Zn2SiO4-III (Pnma) / rigid-ion Morse (force field) / lowest zone-centre optic mode frequency (negative when imaginary) 70.96 1/cm
cubic Hf<sub>4</sub>Au<sub>4</sub>InGa<sub>3</sub> (No. 215), under an applied pressure of 1 GPa / PBEsol / atomic volume 20.1 Å³ per atom
monoclinic VPtSSe<sub>3</sub> (No. 6) / HSE06+D3(BJ) / DOS near E<sub>F</sub> (about ±0.2 eV) 0.043 states/eV per atom / spin polarization around the Fermi energy 22.28 % / largest single-site spin moment (m<sub>max</sub>) 1.197 Bohr magnetons
orthorhombic HfTiCSi (No. 31) / optB88-vdW (remark: doubtful: it includes the strain energy of another functional's geometry) / E<sub>f</sub> -0.49 eV/atom
MgSb4O8 (P-1), on the lattice of MgBi4O8 / SCAN0 / calculated minimum vertical band gap 3.636 eV
La2NiC2 (I4/mmm) / r2SCAN+rVV10 / DOS near E<sub>F</sub> (about ±0.2 eV) 1.025 states/eV per atom
Ni2GaAl (P4/mmm) / vdW-DF-cx / DOS near E<sub>F</sub> (about ±0.2 eV) 0.424 states/eV per atom / Fermi-surface average of v<sub>F</sub> 7.007 10⁵ m/s
monoclinic ordered Si<sub>0.5</sub>Ge<sub>2.5</sub>N<sub>4</sub> (No. 9) / HSE06 / calculated energy gap 4.34 eV
rhombohedral Sr<sub>2</sub>Au<sub>3</sub>Ge (No. 166), (0001)-plane biaxial strain: -0.75% / PBEsol / DOS near E<sub>F</sub> (about ±0.2 eV) 0.418 states/eV per atom / strain energy 1.004 meV/atom / average in-plane stress (σ<sub>xx</sub> + σ<sub>yy</sub>)/2 (tensile > 0) -1.015 GPa
Co2GaGe (Fm-3m), +3% biaxial strain in the (001) plane / HSEsol / DOS near E<sub>F</sub> (about ±0.2 eV) 0.255 states/eV per atom / spin polarization around the Fermi energy -11.64 % / largest single-site spin moment (m<sub>max</sub>) 1.070 Bohr magnetons / strain energy 17.57 meV/atom / average in-plane stress (σ<sub>xx</sub> + σ<sub>yy</sub>)/2 (tensile > 0) 8.273 GPa
HgTe (F-43m), -0.5% uniaxial strain along [110] / PET-MAD-S 1.6 (machine-learned potential) / strain energy 0.082 meV/atom / uniaxial normal stress (compression negative) -0.181 GPa
tetragonal Na<sub>2</sub>HgF<sub>5</sub> (No. 123) / r2SCAN / lowest zone-centre optic mode frequency (negative when imaginary) -145.5 1/cm